{"formula": "N-on-O substitutional defect near the amorphous Al2O3/amorphous In3GaZn2O8 heterointerface", "case": "d_int = 6.9 Å (in a-In3GaZn2O8, from interface #1)", "xc": "HSE", "remark": "one site in one model; a metastable level; the glass itself may hold the carrier; includes a wider rearrangement of the stack; its depth differs with its charge; this method missed its lab check", "transition level above valence band of amorphous In3GaZn2O8 (+5/+4) [eV]": 1.64, "transition level above valence band of amorphous In3GaZn2O8 (+4/+3) [eV]": 1.59}
{"formula": "N-on-O substitutional defect near the amorphous HfO2/amorphous In3GaZn2O8 heterointerface", "case": "d_int = 0.5 Å (in a-In3GaZn2O8, from interface #1)", "xc": "HISS", "remark": "one site in one model; a metastable level in HSE06; the glass itself may hold the carrier; includes a wider rearrangement of the stack; its depth differs with its charge; the same calculation in HSE06 missed its lab check", "transition level above valence band of amorphous In3GaZn2O8 (+5/+4) [eV]": 2.43}